First-principles data

With HSE06 on r2SCAN geometries, we obtain for an In atom (neighbours O at 2.07, 2.07, 2.10 and 2.16 Å; nearest metal In at 3.09 Å; 2.15 Å from the defect) at an O vacancy (charge +1; the missing O was bonded to 2 In and 1 Zn; nearest metals In at 2.0 Å, Zn at 2.1 Å, In at 2.2 Å, Ga at 3.5 Å and In at 3.5 Å) in a-In–Ga–Zn–O with cation ratio In:Ga:Zn = 4:2:3 (remark: not checked against measurements; a learned potential made the glass; it may ionize in a larger cell; this method's Ga and In couplings were 30 to 70% too small in two measured radicals; the isotropic part lacks core polarization; this form is never the stable one in HSE06) a ¹¹⁵In isotropic hyperfine coupling constant of 1191 MHz, a ¹¹⁵In HFCC (smallest-magnitude principal component) of 1162 MHz, a principal hyperfine parameter A_ii of ¹¹⁵In (second largest in magnitude) of 1165 MHz and a largest-magnitude principal value of the ¹¹⁵In hyperfine tensor of 1244 MHz.